Crystal & Space group & System & Functional & Remark & Result \\
\hline
4H-carborundum & P6$_3$mc & silver incorporated on the silicon sublattice, 4H polytype, charge 0, spin 3/2, on the hexagonal site of Si, about C3v symmetry, nucleus: Si with 4 C at 1.84 to 1.89 Å, 3.11 Å from the atom with the most spin, mean of 6 alike & DD-PBE0 on HSE06 geometries & the isotropic part lacks core polarization & ²⁹Si isotropic hyperfine coupling constant 5.13 MHz; anisotropic ²⁹Si hyperfine constant b (A∥ = a + 2b) -0.29 MHz \\
a single Re adatom on Au(111) & - & - & r2SCAN+rVV10 & - & energy change for site exchange with a surface atom -1.505 eV \\
rupture of the silicon–carbon bond of the low-k organosilicate model compound Si(OSiH$_3$)$_2$(OH)-CH$_3$ by the combined action of HF and H$_3$O⁺ in an aqueous medium & - & 3 further explicit waters, etchant at 1 mol/L, its parts already together, associative path & PBE0-D3(BJ)/SMD//B3LYP-D4 & this method missed its lab check; the change with temperature is unreliable & lg(k/s⁻¹) per bond from Eyring theory at 80 °C and c(preassociated etchant) = 1 mol/L -13.2 \\
H interstitial in an amorphous In-Sn mixed oxide (In:Sn = 5:1 by moles of metal) & - & 155-atom sample no. 3 & r²SCAN & a learned potential made the glass; not checked against measurements & ⟨E⟩ over all O sites minus E of the most stable configuration found, charge state +1 0.99 eV; std. dev. of E over all O sites, charge state +1 0.42 eV \\
tetragonal Hf$_{0.5}$Zr$_{0.5}$O$_2$:Al,Ta (P42/nmc, 6.25% Al and 6.25% Ta relative to all cations) & - & clamped to the polar phase's (001) plane at 0% biaxial strain, in its own lowest orientation, one quasi-random Hf14Zr14Al2Ta2O64 cell & HSE06 on r2SCAN+rVV10 geometries & not checked against measurements; the tetragonal cell is distorted, and is tetragonal only on average & HOMO offset relative to the polar Pca2_1 film, with levels aligned at the anions -0.15 eV; conduction band edge relative to that of the polar Pca21 film, with levels aligned at the anions -0.07 eV \\
H interstitial in an amorphous In-Mg mixed oxide (In:Mg = 5:1 by moles of metal) & - & 145-atom sample no. 3 & HISS & a learned potential made the glass; not checked against measurements & depth of the (+1/-1) level below the conduction band edge with each charge state at its most stable site and only the hydride counted at -1 -1.02 eV; trap depth below E$_C$ of the (+1/-1) level, with the energetically preferred site taken for each charge -0.82 eV \\
a-In–Ga–Zn–O with cation ratio In:Ga:Zn = 1:4:1 & - & Ga atom (bonded to 4 O; 3.56 Å from the defect) at an O vacancy holding one H (charge -1; as H on metal; the missing O was bonded to 3 Ga; nearest metals Ga at 1.7 Å, Ga at 1.7 Å, Ga at 1.7 Å, Ga at 3.5 Å and Ga at 3.7 Å) & LAK on r2SCAN geometries & such values missed their lab check; a learned potential made the glass; metals trap two of the electrons, and in HSE06 such forms are almost never as stable as charge +1 & ⁷¹Ga C_Q -16.4 MHz \\
H$_{12}$Si$_{108}$ model of a-Si:H with 10% H & - & reaction Si-H + NH3 → Si-NH2 + H2 of one molecule with one Si-H bond, at one 1.5 Å bond picked as typical, with the attacked Si bonded to H at 1.50, Si at 2.33, Si at 2.35 and Si at 2.48 Å, and the leaving H to 1 Si & transition-state theory on r2SCAN+rVV10 & not checked against measurements; a learned potential made the glass; other bonds change too; the highest of 2 saddles; the molecule is no longer intact at the start; no tunnelling or back reaction & log10 prefactor (s⁻¹, incl. ZPE term, 25 °C) 15.8; log10 of the rate constant in s⁻¹ from the pre-reaction complex at 400 °C 10.5; log10 prefactor (s⁻¹, incl. ZPE term, 400 °C) 14.3; log10 of the rate constant in s⁻¹ from the pre-reaction complex at 900 °C 11.7; log10 prefactor (s⁻¹, incl. ZPE term, 900 °C) 13.9 \\
amorphous Ga-Zn oxide (Ga:Zn = 1:1) & - & Zn atom (bonded to 4 O; 3.90 Å from the defect) at an O vacancy holding one H (charge +1; as H on metal; the missing O was bonded to 2 Ga and 1 Zn; nearest metals Ga at 1.5 Å, Ga at 2.1 Å, Zn at 2.3 Å, Ga at 3.3 Å and Ga at 3.4 Å) & r²SCAN & not checked against measurements; a learned potential made the glass; without the cell's charged background, about 0.2 eV higher per unit of positive charge; with the core hole its sign may differ & initial-state chemical shift of the Zn 1s binding energy from its mean in the defect-free film 0.13 eV; initial-state Zn 1s core-level binding energy shift relative to the same atom in the defect-free structure 0.08 eV \\
a-In–Ga–Zn–O with cation ratio In:Ga:Zn = 5:1:6 & - & O atom (neighbours Ga at 1.82 Å (which has 5 O), Zn at 1.94 Å (4 O), In at 2.10 Å (6 O)), defect-free, quenched sample 6, 1 eV broadening, energy scale calibrated to ZnO's measured peak & r2SCAN with a full core hole & such values missed their lab check; a learned potential made the glass & O K-edge absorption onset at a cross section of 0.25 Mb 532.22 eV; O K-edge XAS intensity-weighted average energy (IWAE, 528–548 eV) 538.49 eV; X-ray absorption peak energy E$_p$ (O K edge, 1st of 2 peaks) 534.2 eV; O K-edge XAS peak position (peak 2 of 2) 539.1 eV \\
a single Co adatom on bare InAs(110) & - & - & r2SCAN+rVV10 & this method missed its lab check on metal adatoms; the adatom is only metastable, as it can enter the surface; the adatom is metastable, as it's lower once it enters or rearranges the surface; it lies within the top layers, so is no ordinary adatom & adatom adsorption energy E$_{ads}$ (gas-phase atom as zero, negative if bound) -2.693 eV \\
vapor-phase oxidative addition (OA) step IrCl3 + N2H4 → Ir(NH2)2Cl3 & - & - & transition-state theory with Eckart tunneling on CCSD(T)//ωB97X-D3(BJ) & the same calculation in ωB97M-V missed its lab check on rates; needs a change of spin, so may be far slower; overstated, as the saddle lies below the reactants; may be far slower at low pressure; strong spin-orbit coupling is left out; its basis overbinds saddles with such heavy atoms, so the barrier is probably too low & log10 k (k in cm³ molecule⁻¹ s⁻¹, 100 °C, triplet path, high-pressure limit) -9.8; log10 k (k in cm³ molecule⁻¹ s⁻¹, 200 °C, triplet path, high-pressure limit) -10.7; log10 k (k in cm³ molecule⁻¹ s⁻¹, 300 °C, triplet path, high-pressure limit) -11.4; log10 k (k in cm³ molecule⁻¹ s⁻¹, 400 °C, triplet path, high-pressure limit) -11.8 \\